DFT results

HSE06 gives the C(O)–Ga(In) center in bixbyite indium oxide (Ia-3, cubic) (charge +3, spin 1/2, on the In site with 6 O at a mean 2.19 Å, about C1 symmetry, nucleus: In with 5 O at 2.09 to 2.31 Å, 3.4 Å from the atom with the most spin) (remark: probably depends on the cell's size) a quadrupolar coupling constant C_Q of ¹¹⁵In of 224 MHz, a quadrupolar asymmetry parameter η_Q of 0.88, a spin-up minus spin-down electron count in the atom's Voronoi cell of 0.011 electrons, a s contribution to the site's PAW-sphere spin magnetisation of 0.008 electrons and a PAW-sphere p spin population of the atom of 0.001 electrons.
PBEsol on HSE06 geometries predicts that the In(Ga)–V(Ga) center in wurtzite gallium nitride (charge 0, spin 3/2, about Cs symmetry, nucleus: In with 4 N at 2.06 to 2.15 Å, part of the defect, 3.22 Å from the atom with the most spin) has a quadrupolar coupling constant C_Q of ¹¹⁵In of -133 MHz and a spin-up minus spin-down electron count in the atom's Voronoi cell of 0.001 electrons.